Computed values

| Compound | System | Functional | Remark | Trap energy E$_{T}$ − E$_{V}$ for the -1/-2 transition, with E$_{V}$ of 4H-SiC [eV] |
|---|---|---|---|---|
| C at an interstitial site near the interface between (1-100)-oriented 4H-SiC and its SiO$_{2}$ overlayer | 0.9 Å into the 4H-SiC from interface 1, bonded to 3 C at charge +2, bonded to 3 C + 1 Si at charge -2 | TASK | one site in one model; one charge is only metastable; includes a wider rearrangement of the stack; the defect moves or rebonds away from this site; the same calculation in HSE06 missed its lab check | 3.11 |